- C adatom on Ir(211): RPBE//rev-vdW-DF2 (remark: the same calculation in rev-vdW-DF2 missed its lab check) E_f (vs. CH₄(g), H₂(g)) 1.58 eV
- aqueous conversion of [Ru(HO2)(OH)(H2O)4]²⁺ (octahedral, triplet, ligand bound by 1 O, protonated at O) to [Ru(HO2)(OH)(H2O)4]²⁺ (octahedral, singlet, ligand bound by 1 O, protonated at O), ligand, in any protonation state: peroxide: PBE0-D3(BJ)/SMD//B3LYP-D4 with no outer waters (remark: not checked against measurements) change in standard Gibbs free energy at 25 °C 11.1 kJ/mol
- 4H-SiC (P63mc) with Ga on 0.781% of the Si sites (3.8×10²⁰ cm⁻³), periodic array of neutral dopants, site beside 4 C (hexagonal), at the undoped r2SCAN lattice, site symmetry 3m, no spin-orbit coupling: LAK on r²SCAN geometries (remark: not checked against measurements; another form is close in energy, and other methods may prefer it; its carriers are neither clearly free nor bound) band velocity relative to the undoped band's (corrected for the array's band folding, valence band, at the level that one hole per dopant would reach) 0.96, unfolded valence-band spectral weight retained at the filling level for one hole per dopant atom 57 %, share of the band on Ga (valence band, at the level that one hole per dopant would reach) 4.8 %, share of the band on the replaced atom before doping (valence band, at the level that one hole per dopant would reach) 0.2 %
- face-centered cubic Ag, Ta substitutional: DFT-PBEsol (remark: this method missed its lab check) relaxation volume ΔV_rel 1.0 Å3, strain derivative of the formation energy under tensile biaxial strain in the (111) plane -8 meV/%, ∂E_form/∂ε for [100] uniaxial loading with free lateral relaxation, tensile strain positive -1 meV/%